With GLLB-SC, we obtain for 6H-silicon carbide (uniaxially strained by +0.5% along [11-20]) (remark: doubtful: the k-points may have missed a band edge, or a crossing of bands) an electron effective mass of 0.60 m0. In experiments on unstrained SiC (6H, P63mc), the electron mass is 0.69 m_e.
Calculations on a sheet of ZrRe2O8 with GGA-PBEsol yield an electronic density of states near the Fermi level (within about 0.2 eV) of 0.394 states/eV per atom.
With DFT-LDA, we obtain for ScBN2 in C2/m, #12 an electronic density of states near the Fermi level (within about 0.2 eV) of 0.131 states/eV per atom.
With PBE+D3(BJ), we obtain for InGa2Al2As5 (indium gallium aluminum arsenide) in I-4m2, #119 ((001) biaxial strain, ε = +2%) a V/N of 24.4 Å^3/atom.
Calculations on hafnium ditelluride in P-3m1, #164 with optB88-vdW yield an enthalpy of formation of -0.87 eV atom⁻¹.
Calculations on lanthanum arsenide in F-43m, #216 with LAK yield a relative energy (rocksalt phase = 0) of 424.5 meV/atom.
Calculations on Sn3Ge (tin germanide) in C2/c, #15 with GGA-PBEsol yield a unit-cell parameter a of 6.236 Å, a cell length b of 16.01 Å, a c of 4.246 Å, a density of 7.182 g cm⁻³, an average nearest-neighbor distance ⟨dNN⟩ of 2.854 Å and a cell angle beta (conventional cell) of 110.7 °.
With DFT-LDA, we obtain for Y2GaAlAs4 (yttrium gallium aluminum arsenide) in Cm, #8 (remark: doubtful: it includes the strain energy of another functional's geometry) an enthalpy of formation of -0.54 eV atom⁻¹.
Calculations on intermetallic LaCoInGa in Cmmm, #65 with vdW-DF yield an electronic density of states near the Fermi level (within about 0.2 eV) of 0.991 states/eV per atom.
Calculations on In2PAs in P3m1, #156 with GFN1-xTB (tight binding) yield a Hill shear modulus of 18.46 GPa, an E_Hill of 50.21 GPa, an elastic stiffness c11 of 88.44 GPa, an elastic stiffness c12 of 47.90 GPa, an elastic stiffness c13 of 42.65 GPa and an elastic stiffness c33 of 95.98 GPa.
With PET-OMat-S (machine-learned potential), we obtain for AlB2-type vanadium diboride a wavenumber of the lowest-lying optical phonon at the Brillouin zone centre (negative if imaginary) of 457.4 cm^-1.
With DFT-LDA, we obtain for InAl2AsSb2 in P3m1, #156 (remark: doubtful) a Hill shear modulus of 26.07 GPa, an E_Hill of 67.69 GPa, an elastic stiffness c11 of 92.23 GPa, an elastic stiffness c12 of 42.55 GPa, an elastic stiffness c13 of 31.61 GPa and an elastic stiffness c33 of 107.1 GPa.